| formula | case | functional | remark | result |
|---|---|---|---|---|
| O-site C with added H close to the a-Al2O3/a-InGaZnO4 interface | z = 0.1 Å into amorphous InGaZnO4, with z = 0 at interface 2 | HSE06 | one site in one model; a metastable level; the defect moves or rebonds away from this site; includes a wider rearrangement of the stack; an unsure charge correction; its depth differs with its charge; this method missed its lab check | E(+4/+3) − EV, with EV of amorphous InGaZnO4 1.28 eV |
| Zn substituting for Si near the a-SiO2/a-InGaZnO4 interface | within a-SiO2, 2.1 Å beyond interface 2, first shell of 4 O | HISS | one site in one model; a metastable level in HSE06; includes a wider rearrangement of the stack; involves a charge at which the stack's own anions bond to each other; not converged with the cell's size; the same calculation in HSE06 missed its lab check | E(0/-1) − EV, with EV of amorphous InGaZnO4 2.46 eV |
| an O vacancy with added 2 F near the interface of amorphous HfO2 on amorphous InGaZnO4 | 2.0 Å into the amorphous InGaZnO4 from interface 2 | TASK | one site in one model; the glass itself may hold the carrier; the defect moves or rebonds away from this site; involves a charge at which the stack's own anions bond to each other; the same calculation in HSE06 missed its lab check | E(+2/0) − EV, with EV of amorphous InGaZnO4 0.91 eV |